First-principles data

Q: What does rev-vdW-DF2 on r2SCAN+rVV10 geometries give for isolated Ga atom on free-standing monolayer h-BN with a tetravacancy (one N and its 3 neighbours removed) whose 6 rim sites are occupied by O (remark: not checked against measurements)?
A: The through-plane migration barrier across the sheet from the landing site is 0.44 eV.

Task: estimate the PBEsol (partly with r2SCAN force constants) + T-matrix and Boltzmann transport result for interstitial H in beta-Si3N4 (space group P63/m) (charge -1, no free-carrier scattering, averaged over directions) (remark: the same calculation in r2SCAN missed its lab check on dopants that give free carriers; the defect's scattering is probably a little low; this method makes the pure crystal's conductivity far too high).
Answer: lattice thermal conductivity at 300 K for a defect concentration of 1 × 10¹⁷ cm⁻³ 163 W/(m K), κ$_{L}$ at 300 K with 1 × 10¹⁸ defects/cm³ 162 W/(m K), k$_{L}$ (300 K, defect conc. 1e19 cm⁻³) 154 W/(m K), κ$_{latt}$(300 K) at a defect concentration of 1×10²⁰ cm⁻³ 112 W/(m K) and phonon thermal conductivity at 300 K and a defect density of 1 × 10²¹ cm⁻³ 50.1 W/(m K)

Q: What does vdW-DF2 give for MeOH adsorbed on bare θ-TaN(0001), ending in Ta (molecular adsorption, coverage 1.12 nm⁻²) (remark: the same calculation in r2SCAN+rVV10 missed its lab check; the surface is metastable, as it has a lower form; at best metastable, as a reacted form is lower in r2SCAN+rVV10)?
A: The adsorption energy (negative if bound) is -0.80 eV.

Task: estimate the ωB97X-D3(BJ) result for gaseous SiFClI⁺ (singlet, cation of: chlorofluoroiodosilyl radical).
Answer: Si–F interatomic distance 1.547 angstrom, Si–Cl interatomic distance 1.943 angstrom, Si–I interatomic distance 2.284 angstrom, Cl-Si-F bond angle 115 deg, Cl-Si-I bond angle 125 deg and F-Si-I bond angle 119 deg

Task: estimate the HSE06-D3(BJ)//r2SCAN+rVV10 result for the reaction [C2H3O2]* + Ta(NMe2)5 → NMe2* + [C2H3O2]Ta(NMe2)4 (Ta(NMe2)5 = pentakis(dimethylamido)tantalum) at a full inhibitor layer of acetic acid (bound by AcOH + OH* → C2H3O2* + H2O; 3.4 per nm²), less one molecule per cell, on amorphous SiO$_{2}$ with 4.1 OH per 100 Å² of surface (1.45 nm² of surface per supercell) (remark: not checked against measurements; one patch of a glass that a learned potential made; the separated products may be too high; the slab has a lower form).
Answer: overall energy change of reaction from isolated reactants to isolated products -0.31 eV

Q: What does PBEsol give for Mg-Hf co-doped wurtzite Al$_{0.67}$Sc$_{0.33}$N with 2.08% Mg and 2.08% Hf on the cation sites (σ = 0, single SQS configuration, Al$_{30}$Sc$_{16}$HfMgN$_{48}$) (remark: not checked against measurements)?
A: The unit-cell edge length a is 3.287 angstrom and the unit-cell dimension along the c axis is 4.968 angstrom.

Task: estimate the r2SCAN-D4//ωB97X-D3(BJ) result for CdCl⁺ formation from gas-phase CdCl$_{2}$ (e⁻ + CdCl$_{2}$ → CdCl⁺ + Cl + 2e⁻) (remark: not checked against measurements).
Answer: thermochemical onset at 0 K 12.63 eV

Q: What does r²SCAN give for an O atom (bonded to 3 Ga; 3.38 Å from the defect) at an O vacancy holding two H (charge +2; as one H on metal and a hydroxyl; the missing O was bonded to 3 Ga; nearest metals Ga at 1.8 Å, Ga at 1.9 Å, Ga at 2.4 Å, Ga at 3.1 Å and Ga at 3.5 Å) in non-crystalline Ga$_{2}$O$_{3}$ (remark: not checked against measurements; a learned potential made the glass; without the cell's charged background, about 0.2 eV higher per unit of positive charge; with the core hole its sign may differ)?
A: The initial-state ΔBE(O 1s) vs. the O mean in the defect-free film is -0.06 eV and the O 1s binding energy shift in the initial-state approximation, relative to the same atom without the defect is -0.08 eV.

Q: What does r2SCAN+rVV10 give for tetrakis(tert-butoxo)hafnium adsorbed on a full inhibitor layer of pyridine (bound by pyridine → pyridine*; 2.5 per nm²) on bare Ru(0001) surface (1.57 nm² of surface per supercell)?
A: The smallest adsorbate–inhibitor H–H separation is 2.03 angstrom, the Δz of the precursor's Hf from the undisturbed layer's top heavy atom, positive above it is 3.7 angstrom and the sum of the Bader net atomic charges over the adsorbed molecule is 0.00 e.

Q: What does PBEsol + Boltzmann transport with electron-phonon scattering give for rhombohedral NiTe (space group No. 166) (remark: the same calculation in r2SCAN missed its lab check; without dispersion, so weakly bound layers or chains may lie too far apart)?
A: The ρ$_{ph}$ along the a axis at 295 K is 15.1 μΩ·cm, the phonon-limited electrical resistivity along c at 295 K is 28.7 μΩ·cm, the phonon-limited ρ (295 K, from direction-averaged σ) is 17.9 μΩ·cm and the electron mean free path at 295 K, ρλ/ρ$_{ph}$ is 5.94 nm.

Task: estimate the r2SCAN-D4//PBE0-D3(BJ) result for the gas-phase reaction Zr(OMe)3(OiPr) → Zr(OH)(OMe)3 + propene (remark: not checked against measurements).
Answer: enthalpy of activation, ΔH‡, at T = 298 K for one step 244.0 kJ/mol

Task: estimate the r2SCAN-D4//ωB97X-D3(BJ) result for gaseous PdCp(OH) (name: (cyclopentadienyl)(hydroxo)palladium) (remark: a ground state's spin is unsure).
Answer: ΔE(triplet → singlet) excluding zero-point energy 0.19 eV

Q: What does DD-r2SCAN give for Va$_{\mathrm{C}}$–Va$_{\mathrm{Si}}$ in 4H-SiC (Si on h and C on k, m = 2 μB at charge 0, m = 1 μB at charge -1, q = -1 in a metastable configuration) (remark: the spin is unsure)?
A: The (0/-) level relative to the valence band maximum is 2.16 eV and the (0/-) level's depth below the conduction band minimum is 1.34 eV.

Q: What does ωB97M-V/SMD//B3LYP-D4 give for the hydrolytic scission of the Si–N linkage of Si(OSiH$_{3}$)$_{2}$(OH)-NHSiH$_{3}$, a molecular model of silicon oxynitride, facilitated by H$_{3}$PO$_{4}$ in aqueous medium (plus 3 explicit H2O, etchant conc. 1 M, proceeding associatively) (remark: this method missed its lab check; ωB97M-V's Si-N barriers are far below those from measured etch rates)?
A: The gas-phase electronic term ΔE‡_gas of the Gibbs energy of activation at 25 °C is -53.2 kJ/mol, the solvation part of ΔG$_{act}$ (continuum model, T = 25 °C) is 32.0 kJ/mol, the ΔZPVE term in ΔG‡ (25 °C) is 17.2 kJ/mol, the thermal enthalpy part of the Gibbs energy barrier at 25 °C is -2.9 kJ/mol and the entropic barrier −TΔS‡ at 25 °C is 65.0 kJ/mol.

Task: estimate the HSE06 (partly with r2SCAN force constants) + T-matrix and Boltzmann transport result for Nb on Si's site in zinc-blende GeSi (space group F-43m) (ordered model, charge -1, 2 unpaired electrons, no free-carrier scattering, 1e20 defects/cm³) (remark: the same calculation in r2SCAN missed its lab check on dopants that give free carriers; leaves out scattering by the defect's spin or reorientation; from a small supercell, whose images affect the defect strongly; the real, disordered material conducts heat much less well).
Answer: relative decrease in lattice thermal conductivity κ$_{L}$ at 300 K 68 % and additional thermal resistivity at 300 K 16 m K/kW

Q: What does rev-vdW-DF2 give for dissociation of adsorbed SiOCH$_{3}$ into adsorbed CH$_{3}$O and an adsorbed Si atom on Si-terminated NbSi$_{2}$(10$\bar{1}$2) (remark: not checked against measurements)?
A: The reaction energy for separately adsorbed reactants and products is -0.10 eV.